Simulation summary

Formula & Case & Theory & Remark & C_Q (e²qQ/h) of ⁶⁷Zn [MHz] \\
\hline
non-crystalline In-Zn oxide of metal composition In:Zn = 1:2 & Zn atom (bonded to 5 O at 1.99 to 2.22 Å), defect-free, melt-quenched sample 3 & HSE06 on r²SCAN geometries & such values missed their lab check; a learned potential made the glass; the sign means little, as η is near 1 & -17.0 \\